Relaxed structures from a DFT study of the etch step *OH + *OH → *O + H2O(g) (H2O forming from OH and a neighbouring OH; once the site has reacted with 2 HCl) on bare anatase TiO2(001)

They can include metastable forms and reference structures, such as a clean host or a free molecule. Learned potentials proposed many of the starting structures, and made any amorphous part.

A slab (Cl2O71Ti36), relaxed in r2SCAN+rVV10 with the first 54 atoms held:
109
Lattice="11.3252 0 0 0 11.3252 0 0 0 22.5" pbc="T T F"
O 3.769 2.027 6
O 7.544 2.027 6
O 11.319 2.027 6
O 3.769 5.802 6
O 7.544 5.802 6
O 11.319 5.802 6
O 3.769 9.577 6
O 7.544 9.577 6
O 11.319 9.577 6
Ti 3.769 3.681 6.552
Ti 7.544 3.681 6.552
Ti 11.319 3.681 6.552
Ti 3.769 7.456 6.552
Ti 7.544 7.456 6.552
Ti 11.319 7.456 6.552
Ti 3.769 11.231 6.552
Ti 7.544 11.231 6.552
Ti 11.319 11.231 6.552
O 1.882 0.134 6.915
O 5.657 0.134 6.915
O 9.432 0.134 6.915
O 1.882 3.909 6.915
O 5.657 3.909 6.915
O 9.432 3.909 6.915
O 1.882 7.684 6.915
O 5.657 7.684 6.915
O 9.432 7.684 6.915
O 3.769 3.637 8.476
O 7.544 3.637 8.476
O 11.319 3.637 8.476
O 3.769 7.412 8.476
O 7.544 7.412 8.476
O 11.319 7.412 8.476
O 3.769 11.187 8.476
O 7.544 11.187 8.476
O 11.319 11.187 8.476
Ti 1.881 3.761 8.87
Ti 5.657 3.761 8.87
Ti 9.432 3.761 8.87
Ti 1.881 7.536 8.87
Ti 5.657 7.536 8.87
Ti 9.432 7.536 8.87
Ti 1.881 11.311 8.87
Ti 5.657 11.311 8.87
Ti 9.432 11.311 8.87
O 1.881 1.839 9.29
O 5.657 1.839 9.29
O 9.432 1.839 9.29
O 1.881 5.614 9.29
O 5.657 5.614 9.29
O 9.432 5.614 9.29
O 1.881 9.389 9.29
O 5.657 9.389 9.29
O 9.432 9.389 9.29
O 9.41 11.281 10.843
O 1.808 3.741 10.87
O 5.65 3.731 10.853
O 9.518 3.732 10.866
O 1.9 7.498 10.859
O 5.693 7.491 10.874
O 9.38 7.501 10.869
O 1.93 11.276 10.855
O 5.634 11.287 10.852
Ti 9.435 1.843 11.244
Ti 1.892 1.865 11.257
Ti 5.643 1.86 11.258
Ti 1.897 5.645 11.289
Ti 5.714 5.643 11.294
Ti 9.37 5.631 11.28
Ti 1.926 9.413 11.27
Ti 5.706 9.416 11.299
Ti 9.332 9.4 11.277
O 0.009 1.659 11.649
O 7.555 1.789 11.626
O 11.323 9.361 11.644
O 3.748 1.797 11.661
O 3.778 5.543 11.709
O 7.557 5.496 11.691
O 11.305 5.742 11.706
O 3.777 9.269 11.67
O 7.532 9.377 11.654
O 9.48 1.941 13.199
O 1.844 1.997 13.231
O 5.649 1.969 13.192
O 1.888 9.52 13.23
O 5.636 9.646 13.22
O 9.44 9.614 13.208
O 1.854 5.723 13.272
O 5.718 5.688 13.277
O 9.409 5.683 13.284
Ti 0.002 1.629 13.547
Ti 11.296 9.465 13.491
Ti 3.763 1.802 13.601
Ti 7.544 1.882 13.555
Ti 3.8 5.545 13.616
Ti 11.3 5.965 13.564
Ti 3.798 9.308 13.588
Ti 7.552 5.306 13.804
Ti 7.531 9.876 13.828
O 3.735 0.157 14.132
O 3.769 3.877 14.146
O 3.799 7.63 14.092
O 11.288 7.668 14.089
O 0.026 11.301 14.129
O 7.572 3.619 14.22
O 7.56 0.363 14.417
Cl 11.301 3.819 14.854
O 7.54 8.929 15.132
Cl 7.561 6.133 15.839

A slab (Cl2O71Ti36), relaxed in r2SCAN+rVV10 with the first 54 atoms held:
109
Lattice="11.3252 0 0 0 11.3252 0 0 0 22.5" pbc="T T F"
O 3.769 2.027 6
O 7.544 2.027 6
O 11.319 2.027 6
O 3.769 5.802 6
O 7.544 5.802 6
O 11.319 5.802 6
O 3.769 9.577 6
O 7.544 9.577 6
O 11.319 9.577 6
Ti 3.769 3.681 6.552
Ti 7.544 3.681 6.552
Ti 11.319 3.681 6.552
Ti 3.769 7.456 6.552
Ti 7.544 7.456 6.552
Ti 11.319 7.456 6.552
Ti 3.769 11.231 6.552
Ti 7.544 11.231 6.552
Ti 11.319 11.231 6.552
O 1.882 0.134 6.915
O 5.657 0.134 6.915
O 9.432 0.134 6.915
O 1.882 3.909 6.915
O 5.657 3.909 6.915
O 9.432 3.909 6.915
O 1.882 7.684 6.915
O 5.657 7.684 6.915
O 9.432 7.684 6.915
O 3.769 3.637 8.476
O 7.544 3.637 8.476
O 11.319 3.637 8.476
O 3.769 7.412 8.476
O 7.544 7.412 8.476
O 11.319 7.412 8.476
O 3.769 11.187 8.476
O 7.544 11.187 8.476
O 11.319 11.187 8.476
Ti 1.881 3.761 8.87
Ti 5.657 3.761 8.87
Ti 9.432 3.761 8.87
Ti 1.881 7.536 8.87
Ti 5.657 7.536 8.87
Ti 9.432 7.536 8.87
Ti 1.881 11.311 8.87
Ti 5.657 11.311 8.87
Ti 9.432 11.311 8.87
O 1.881 1.839 9.29
O 5.657 1.839 9.29
O 9.432 1.839 9.29
O 1.881 5.614 9.29
O 5.657 5.614 9.29
O 9.432 5.614 9.29
O 1.881 9.389 9.29
O 5.657 9.389 9.29
O 9.432 9.389 9.29
O 1.862 3.735 10.837
O 5.709 3.727 10.841
O 9.406 3.732 10.854
O 1.947 7.5 10.861
O 5.635 7.506 10.868
O 9.397 7.508 10.855
O 1.808 11.284 10.88
O 5.655 11.278 10.866
O 9.518 11.272 10.873
Ti 1.922 5.629 11.244
Ti 9.396 5.64 11.248
Ti 1.901 1.857 11.262
Ti 5.654 1.872 11.273
Ti 9.423 1.858 11.261
Ti 5.664 5.646 11.264
Ti 1.963 9.409 11.302
Ti 5.59 9.427 11.317
Ti 9.42 9.411 11.295
O 3.764 1.832 11.625
O 3.782 5.466 11.643
O 11.316 5.618 11.628
O 7.567 1.722 11.659
O 11.309 1.954 11.671
O 7.545 5.545 11.659
O 0.008 9.217 11.698
O 7.546 9.336 11.709
O 3.761 9.391 11.68
O 1.843 2.041 13.216
O 9.452 1.952 13.247
O 5.689 2.052 13.198
O 1.87 5.647 13.197
O 5.669 5.691 13.217
O 9.438 5.723 13.208
O 1.883 9.426 13.294
O 5.625 9.443 13.286
O 9.471 9.48 13.271
Ti 11.322 5.663 13.5
Ti 7.541 1.75 13.586
Ti 3.779 1.894 13.594
Ti 11.32 2.206 13.551
Ti 3.783 5.5 13.578
Ti 7.542 5.528 13.599
Ti 0.019 9.139 13.562
Ti 7.521 9.286 13.615
Ti 3.771 9.177 13.893
O 3.75 7.431 14.003
O 7.535 0.086 14.104
O 3.76 0.285 14.061
O 7.581 3.875 14.142
O 11.284 3.893 14.148
O 0.004 7.461 14.14
O 7.562 7.612 14.13
O 3.77 3.881 14.252
Cl 0.039 0.081 14.808
Cl 3.773 9.487 16.116

A slab (Cl2O71Ti36), relaxed in r2SCAN+rVV10 with the first 54 atoms held:
109
Lattice="11.3252 0 0 0 11.3252 0 0 0 22.5" pbc="T T F"
O 3.769 2.027 6
O 7.544 2.027 6
O 11.319 2.027 6
O 3.769 5.802 6
O 7.544 5.802 6
O 11.319 5.802 6
O 3.769 9.577 6
O 7.544 9.577 6
O 11.319 9.577 6
Ti 3.769 3.681 6.552
Ti 7.544 3.681 6.552
Ti 11.319 3.681 6.552
Ti 3.769 7.456 6.552
Ti 7.544 7.456 6.552
Ti 11.319 7.456 6.552
Ti 3.769 11.231 6.552
Ti 7.544 11.231 6.552
Ti 11.319 11.231 6.552
O 1.882 0.134 6.915
O 5.657 0.134 6.915
O 9.432 0.134 6.915
O 1.882 3.909 6.915
O 5.657 3.909 6.915
O 9.432 3.909 6.915
O 1.882 7.684 6.915
O 5.657 7.684 6.915
O 9.432 7.684 6.915
O 3.769 3.637 8.476
O 7.544 3.637 8.476
O 11.319 3.637 8.476
O 3.769 7.412 8.476
O 7.544 7.412 8.476
O 11.319 7.412 8.476
O 3.769 11.187 8.476
O 7.544 11.187 8.476
O 11.319 11.187 8.476
Ti 1.881 3.761 8.87
Ti 5.657 3.761 8.87
Ti 9.432 3.761 8.87
Ti 1.881 7.536 8.87
Ti 5.657 7.536 8.87
Ti 9.432 7.536 8.87
Ti 1.881 11.311 8.87
Ti 5.657 11.311 8.87
Ti 9.432 11.311 8.87
O 1.881 1.839 9.29
O 5.657 1.839 9.29
O 9.432 1.839 9.29
O 1.881 5.614 9.29
O 5.657 5.614 9.29
O 9.432 5.614 9.29
O 1.881 9.389 9.29
O 5.657 9.389 9.29
O 9.432 9.389 9.29
O 1.888 7.511 10.846
O 5.676 7.503 10.849
O 1.832 3.726 10.887
O 5.63 3.721 10.871
O 9.515 3.722 10.874
O 9.407 7.506 10.857
O 1.917 11.278 10.851
O 5.657 11.285 10.857
O 9.397 11.287 10.853
Ti 1.911 9.394 11.234
Ti 5.671 9.409 11.25
Ti 9.395 9.413 11.245
Ti 1.943 1.854 11.28
Ti 5.604 1.871 11.295
Ti 9.418 1.863 11.29
Ti 1.953 5.625 11.295
Ti 5.602 5.638 11.304
Ti 9.419 5.634 11.281
O 3.78 9.305 11.625
O 11.31 9.378 11.624
O 0.01 1.683 11.699
O 3.759 1.777 11.696
O 7.538 1.801 11.708
O 7.557 5.488 11.673
O 3.763 5.586 11.661
O 11.316 5.718 11.691
O 7.547 9.315 11.652
O 1.861 5.865 13.238
O 5.682 5.866 13.215
O 1.869 9.483 13.178
O 5.67 9.53 13.193
O 9.437 9.546 13.205
O 1.9 1.877 13.283
O 5.601 1.905 13.277
O 9.469 1.934 13.264
O 9.444 5.749 13.26
Ti 11.316 9.459 13.497
Ti 0.011 1.611 13.568
Ti 7.518 1.775 13.618
Ti 7.525 5.53 13.587
Ti 0.011 5.999 13.551
Ti 7.542 9.342 13.598
Ti 3.784 9.424 13.558
Ti 3.765 1.531 13.803
Ti 3.785 6.099 13.83
O 7.548 0.107 14.146
O 7.522 3.851 14.09
O 7.573 7.698 14.133
O 11.286 7.703 14.133
O 0.007 11.267 14.148
O 3.749 11.168 14.214
O 3.773 7.91 14.427
Cl 0.05 3.849 14.791
O 3.78 5.144 15.127
Cl 3.743 2.353 15.838
